Simulation summary

the reaction Cu(C2H5)* → Cu* + C2H5* on Al/Cu-terminated η2-CuAl(001) (axes b < c < a) by harmonic transition-state theory on r²SCAN+rVV10//rev-vdW-DF2 (remark: the same calculation in rev-vdW-DF2 missed its lab check on barriers) => log10 of the forward rate constant in s⁻¹ (200 °C) 4.6, log10 of the forward rate constant in s⁻¹ (300 °C) 6.0, log10 of the forward rate constant in s⁻¹ (400 °C) 7.0, log10 of the backward rate constant in s⁻¹ (300 °C, per site at unit coverages) 8.4
Ta2N (P-3m1, No. 164), F randomly substituted for N, 3.0 per 100 lattice sites, or 9% of the N sites, atoms at rest, averaged over directions by r²SCAN + Kubo-Greenwood on PBEsol geometries (remark: many defects may have changed form on relaxing) => residual resistivity 65.6 μΩ cm, residual resistivity per defect concentration 22 μΩ cm per % of sites
α-quartz SiO2 (P3221, No. 154), S-on-O substitution complexed with a Zr-on-Si substitution, net spin 0 μB at charge 0 and 1 μB at charge -1 by DFT-r2SCAN (remark: such barriers missed their lab check, and real ones can be far lower) => classical capture barrier from the configuration-coordinate curves (electron capture at charge 0) 0.12 eV
bilayer of MoSiGeN4 (N-Ge-N-Mo-N-Si-N from the bottom) on WSi2N4 sliding from AbBcBbA BaAcAaB to AbBcBbA CbBaBbC stacking, sites lettered from the bottom, anions in capitals, strained to a common lattice by rev-vdW-DF2 (remark: not checked against measurements) => lattice constant 2.931 Å, change in the electrostatic potential step (vacuum above minus below) -86.5 mV, switchable 2D polarization (half the magnitude of the change in the vertical dipole per area) 0.383 pC/m, peak interlayer shear stress (out of AbBcBbA BaAcAaB stacking) 1012 MPa
insertion channel of the gas-phase SiHCl + WF6 reaction leading to W(SiHClF)F5 by ωB97M-V//ωB97X-D3(BJ) (remark: this method missed its lab check on activation energies) => activation enthalpy at 298 K (from separated reactants, singlet path) 26.8 kJ/mol
aminated m-HfO2(001) with 3.8 bridging NH2/nm² and 3.8 bridging OH/nm², surface Hf atom (bonded to 5 O and N, and to O of the adsorbate; 1.3 Å below the adsorbate-free surface's top heavy atom) beside reacted W(CO)6 (turned into C6H2NO6W (with NH2 from the slab, on Hf)), coverage 0.95 per nm² by HSE06 ΔSCF on r²SCAN+rVV10 geometries (remark: its lab check passed, but had no case like this; the surface is metastable, as it has a lower form; other products may be lower; less sure for a transition metal in a compound) => core-level Hf 4f7/2 binding-energy shift (relative to the substrate's own line) -0.15 eV
HCl(ads) on Ni2Al3(10-11) with Al termination by optB88-vdW//rev-vdW-DF2 (remark: the same calculation in rev-vdW-DF2 missed its lab check on binding energies; some starts fell apart, so it may be short-lived) => harmonic free energy of adsorption at 10 Pa (200 °C) 0.65 eV, harmonic free energy of adsorption at 10 Pa (300 °C) 0.84 eV, harmonic free energy of adsorption at 10 Pa (400 °C) 1.03 eV
surface reaction N2H4(ads) → NH2NH(ads) + H(ads) on Mo(110) precovered with 2.3 ethylcyclopentadienyl groups per nm², 1.75 nm² cell by harmonic transition-state theory on RPBE//rev-vdW-DF2 => log10 of the forward rate constant in s⁻¹ (200 °C) 5.4, log10 of the forward rate constant in s⁻¹ (300 °C) 6.7, log10 of the forward rate constant in s⁻¹ (400 °C) 7.7, log10 of the backward rate constant in s⁻¹ (300 °C, per site at unit coverages) 0.8
Zn2SnO4 (P4122) with Ce on 12.5% of the Sn sites (1.5×10²¹ cm⁻³), periodic array of neutral dopants, at the undoped r2SCAN lattice, no spin-orbit coupling by LAK on r²SCAN geometries (remark: not checked against measurements) => band velocity relative to the undoped band's (corrected for the array's band folding, conduction band, at the level that one electron per dopant would reach) 0.99, spectral weight kept by the unfolded band (conduction band, at the level that one electron per dopant would reach) 84 %, share of the band on Ce (conduction band, at the level that one electron per dopant would reach) 4.6 %, share of the band on the replaced atom before doping (conduction band, at the level that one electron per dopant would reach) 2.8 %
Pbcn-phase Hf0.5Zr0.5O2 with Sc and W substituting 6.25% and 3.12% of the cations, respectively, stress-free, one quasi-random Zr15Hf14Sc2WO64 cell by HSE06 on r²SCAN+rVV10 geometries (remark: not checked against measurements) => highest filled level relative to the polar Pca21 phase's (aligned at the anions) -0.37 eV, lowest empty level relative to the polar Pca21 phase's (aligned at the anions) 0.14 eV
(111) surface of diamond covered with hydrogen except at the reaction site, reaction H2O(g) → OH* + H* (dissociative adsorption) at two neighbouring top atoms (bare C and bare C), 0.88 nm² cell by r²SCAN+rVV10 (remark: this method missed its lab check on barriers; a spin crossing wasn't calculated; a structure isn't fully relaxed) => activation barrier (from the adsorbed state) 0.56 eV
diamond cubic Si, substitutional Au complexed with Fe in an interstitial position, charge -1, spin 2, about Cs symmetry, nucleus: Au with 4 Si at 2.32 to 2.44 Å and 1 Fe at 2.53 Å, part of the defect, 2.53 Å from the atom with the most spin by DD-PBE0 on HSE06 geometries (remark: transition-metal guests' couplings missed their lab check; the ground state is unsure) => isotropic ¹⁹⁷Au hyperfine coupling a 1.80 MHz, axial ¹⁹⁷Au hyperfine coupling b (A∥ = a + 2b) 1.88 MHz
clean monoclinic ZrO2(-111) surface, surface Zr atom (bonded to 5 O, and to C of the adsorbate; 0.9 Å below the adsorbate-free surface's top heavy atom) beside the adsorbed product of the step ZnEt* → Zn* + Et* (earlier: ZnEt2 dissociates at its bond to Et), coverage 0.75 per nm² by r²SCAN ΔSCF on r²SCAN+rVV10 geometries (remark: its lab check passed, but had no case like this; its calibration, in a metal, may not carry over; the product may have lower forms; less sure for a transition metal in a compound) => core-level Zr 3d5/2 binding energy (from the vacuum level of the adsorbate-free surface, calibrated to one measured line) 186.66 eV
amorphous Ga-Zn oxide (Ga:Zn = 5:1), O atom (bonded to 3 Ga; 2.05 Å from the defect) at interstitial H (charge +1; as a hydroxyl; nearest metals Ga at 2.3 Å, Ga at 2.4 Å, Ga at 2.7 Å, Ga at 2.9 Å and Ga at 3.1 Å) by LAK on r²SCAN geometries (remark: such values missed their lab check; a learned potential made the glass) => quadrupole coupling C_Q of ¹⁷O 4.37 MHz
am-InGaZnO4, O atom (bonded to 1 In and 2 Zn; to 1 In and 3 Zn without the defect; 2.93 Å from the defect) at an O vacancy with one H 2.2 Å away (charge -1; as H on metal; the missing O was bonded to 1 Ga and 2 Zn; the metals nearest to the vacant site are Zn at 1.6 Å, Ga at 1.7 Å, Zn at 1.7 Å, Zn at 2.7 Å and Zn at 3.3 Å) by LAK on r²SCAN geometries (remark: such values missed their lab check; a learned potential made the glass; it may ionize in a larger cell; metals trap two of the electrons, and in HSE06 such forms are almost never as stable as charge +1) => quadrupole coupling C_Q of ¹⁷O 4.95 MHz
breakdown of CCH2CHCCCHCHC already adsorbed on iridium (100) into CH2CHCCCHCHC* and adsorbed C by harmonic transition-state theory on r²SCAN+rVV10//rev-vdW-DF2 (remark: the same calculation in rev-vdW-DF2 missed its lab check on barriers) => log10 of the forward rate constant in s⁻¹ (200 °C) -4.7, log10 of the forward rate constant in s⁻¹ (300 °C) -1.6, log10 of the forward rate constant in s⁻¹ (400 °C) 0.6, log10 of the backward rate constant in s⁻¹ (300 °C, per site at unit coverages) -6.2
N dangling bond (backed by two Si) near the interface of Si3N4 on GaN(1-100), 3.1 Å into the amorphous Si3N4 from interface 1, total charge 0, reaction: N• + H2 → N-H + H by RPBE (remark: one path at one site in one model; not checked against measurements) => energy of the initial state relative to the neutral dangling bond alone and H2 in the gas 1.28 eV, energy of the transition state relative to the neutral dangling bond alone and H2 in the gas 1.56 eV, energy of the final state relative to the neutral dangling bond alone and H2 in the gas 0.72 eV, reaction energy from separated reactants to separated products 0.56 eV
AuAl2 (Fm-3m), free-standing 0.47 nm diameter [110] nanowire, 4 atoms per repeat, as Al3Au by DFT-r2SCAN => share of the bulk's bonds lost in the ideal cut (bonds of up to 3.12 Å) 58 %, share of undercoordinated atoms in the ideal cut 100 %
rutile SnO2 (P42/mnm, No. 136), Ge-on-Sn substitution complexed with a Sn monovacancy, in the lowest form on its migration path by DFT-HSE06 (remark: depends on the cell's size; a rival form or path lies close; not checked against measurements) => relaxation volume (charge -4, Fermi level at the valence band top) 2.7 Å³, relaxation volume (charge -4, Fermi level at the conduction band bottom) -32.6 Å³
cyclo[CCHCHCHCH]_ads → cyclo[CCCHCHCH]_ads + H_ads at the Si/Ti-terminated Ti5Si3(0001) surface by optB88-vdW//rev-vdW-DF2 (remark: not checked against measurements; the program warned about an electronic state) => reaction energy (each species adsorbed separately) -1.61 eV
TiO2(101) (anatase, clean surface), surface Ti atom (bonded to 5 O, and to N of the adsorbate; 0.3 Å below the adsorbate-free surface's top heavy atom) beside the adsorbed product of the step Ta(NMe2)5 → Ta(NMe2)4* + NMe2*, coverage 0.86 per nm² by HSE06 ΔSCF on r²SCAN+rVV10 geometries (remark: its lab check passed, but had no case like this; its calibration, in a metal, may not carry over; the product may have lower forms; less sure, as electrons probably drifted into a level that the hole pulls down; less sure for a transition metal in a compound) => core-level Ti 2p3/2 binding energy (from the vacuum level of the adsorbate-free surface, calibrated to one measured line) 462.84 eV
a-InGaO (In:Ga = 3:1), O atom (bonded to 2 In and 1 Ga at 1.90 to 2.07 Å), defect-free, quenched sample 8 by LAK on r²SCAN geometries (remark: such values missed their lab check; a learned potential made the glass) => quadrupole coupling C_Q of ¹⁷O 4.13 MHz
h-BN (P63/mmc, No. 194), B on the N site complexed with B on the N site, at the measured lattice, charge -1, spin 1/2, about Cs symmetry, nucleus: N with 3 B at 1.44 to 1.45 Å, 3.61 Å from the atom with the most spin, mean of 2 alike by PBEsol on HSE06 geometries => isotropic ¹⁴N hyperfine coupling a 1.16 MHz, axial ¹⁴N hyperfine coupling b (A∥ = a + 2b) 0.42 MHz, quadrupole coupling eQVzz/h of ¹⁴N 0.11 MHz, net spin on the atom (in its Voronoi cell) 0.009 electrons
Ge(111) with one Br on each top Ge atom, etch step (*Ge)2GeBr2 + H2O(g) → (*Ge)GeBr2(OH) + *GeH (H2O breaking the Ge-Ge back bond; once the site has reacted with 1 Br2), 1.25 nm² cell by rev-vdW-DF2//r²SCAN+rVV10 (remark: r2SCAN+rVV10 missed its lab check on barriers; a barrierless path may exist; a higher saddle may lie on the way; an adsorbed atom starts beneath the surface; includes the strain of a crowded layer; other bonds change too; the saddle covers only a later part of the step) => activation barrier (from the start of the path) 0.86 eV, transition-state energy (relative to the separated reactants) -1.44 eV
VN (P-6m2, No. 187), Cd solute, rich limits set by the pure elements or spontaneous vacancies, ignoring other compounds by PBEsol on r²SCAN geometries (remark: not checked against measurements; a structure wasn't relaxed in its final electronic state) => equilibrium activation energy of diffusion as an interstitial, from its most stable site (V-rich) 10.59 eV, equilibrium activation energy of diffusion as an interstitial, from its most stable site (N-rich) 13.35 eV
SiC (F-43m, No. 216), in shear on (110) along [001], other stresses relaxed by DFT-r2SCAN => strain energy (at 21% shear strain) 364.8 meV/atom, strain energy (at 24.5% shear strain) 488.4 meV/atom, strain energy (at 25.7% shear strain) 528.6 meV/atom, strain energy (at 26.2% shear strain) 548.4 meV/atom, strain energy (at 27.1% shear strain) 578.9 meV/atom, strain energy (at 28% shear strain) 602.6 meV/atom
amorphous In-Ga-Zn oxide (In:Ga:Zn = 3:2:1), In atom (bonded to 6 O; 3.35 Å from the defect) at interstitial H (charge +1; as a hydroxyl; nearest metals Zn at 2.4 Å, Ga at 2.5 Å, Zn at 2.5 Å, In at 2.9 Å and In at 3.1 Å) by DFT-r2SCAN (remark: such values missed their lab check, which had only other elements; a learned potential made the glass) => quadrupole coupling C_Q of ¹¹⁵In 117 MHz, field-gradient asymmetry η 0.41
amorphous oxide with a metal composition of In:Ga:Zn = 2:1:1, Ga atom (bonded to 4 O; 3.96 Å from the defect) at an O vacancy (charge 0; the missing O was bonded to 1 In and 2 Ga; nearest metals In at 1.6 Å, Ga at 1.7 Å, Ga at 2.2 Å, Zn at 3.4 Å and Zn at 3.5 Å) by HSE06 on r²SCAN geometries (remark: such values missed their lab check; a learned potential made the glass) => quadrupole coupling C_Q of ⁷¹Ga -12.4 MHz
bixbyite In2O3 (Ia-3), Mg on In's site next to a vacancy of O, on the In site with 6 O neighbours at a mean 2.19 Å, net spin 1 μB at charge +2 and 0 μB at charge +1, in a metastable form at charge +1 by DD-r²SCAN (remark: such values missed their lab check) => vertical emission energy if radiative (electron capture at charge +2) 1.35 eV
alpha-Al2O3, Si-on-Al substitution complexed with H in an interstitial position, net spin 1 μB at charge +1 and 0 μB at charge 0, in a metastable form at charge 0 by r²SCAN + one-dimensional multiphonon theory with HSE06 coupling (remark: one charge is never the lowest (negative U); other routes probably dominate; such values missed their lab check badly, and real capture can be far faster) => direct multiphonon capture cross-section at 300 K (electron capture at charge +1) 2.6e-14 cm²
V_O containing one H in amorphous Ga_1Sn_2Zn_4O_x, Fermi level at the conduction band minimum, against ½O2 and ½H2 by HISS (remark: a learned potential made the glass; not checked against measurements) => standard deviation over sites of the formation energy (charge +1) 0.46 eV
a-GaZnO (Ga:Zn = 2:1), Ga atom (bonded to 5 O; 3.13 Å from the defect) at interstitial H (charge -1; as H on metal; nearest metals Ga at 1.6 Å, Zn at 2.1 Å, Ga at 2.3 Å, Ga at 2.9 Å and Ga at 3.1 Å) by HSE06 on r²SCAN geometries (remark: such values missed their lab check; a learned potential made the glass; usually not the lowest form at this charge; includes a lasting rearrangement of the glass; the sign means little, as η is near 1) => quadrupole coupling C_Q of ⁷¹Ga -25.2 MHz